Calculated properties

formula  case  theory  remark  Si 2p3/2 BE (vs. E_vac of the adsorbate-free surface, one-point calibration to experiment) [eV]  Si 2p3/2 core-level shift with respect to the substrate line [eV]
Si(100)-p(2×2) (clean, buckled dimers)  surface Si atom (bonded to 3 Si, and to C of the adsorbate; 0.4 Å below the adsorbate-free surface's top heavy atom) beside intact adsorbed HCOOH, at a coverage of 0.85/nm²  PBEsol ΔSCF on r²SCAN+rVV10 geometries  at best metastable, as a reacted form is lower  104.10  -0.24